DFT results

With transition-state theory on rev-vdW-DF2//r²SCAN+rVV10, we obtain for the etch step (*N)(*O)2Si(NH2) + H2O(g) → (*N)(*O)Si(NH2)(OH) + *OH (H2O breaking the Si-O back bond) on non-crystalline Si<sub>2</sub>N<sub>2</sub>O with functional groups at areal densities of 1.7 nm⁻² (NH<sub>2</sub>), 3.4 nm⁻² (OH) and 3.4 nm⁻² (NH) (at the Si that starts bonded to O at 1.63, O at 1.64, N at 1.71 and N at 1.72 Å, whose 1.63 Å bond breaks, 1.18 nm² cell) (remark: r2SCAN+rVV10 missed its lab check on barriers; a higher saddle may lie on the way; its edge-sharing tetrahedra may be unusually reactive; one patch of a glass that a learned potential made; one site of one small amorphous model; the surface is metastable, as it has a lower form) a log10 of the forward rate per vacant site (s⁻¹) from the gas at a reactant partial pressure of 1 Torr and 250 °C of -4.7, a log10 of the forward rate per vacant site (s⁻¹) from the gas at a reactant partial pressure of 1 Torr and 600 °C of -2.0, a log10 of the rate constant in s⁻¹ for reaction from the adsorbed state at 25 °C of -11.6, a log10 of the rate constant in s⁻¹ for reaction from the adsorbed state at 250 °C of -1.3 and a log10 of the rate constant in s⁻¹ for reaction from the adsorbed state at 600 °C of 4.2.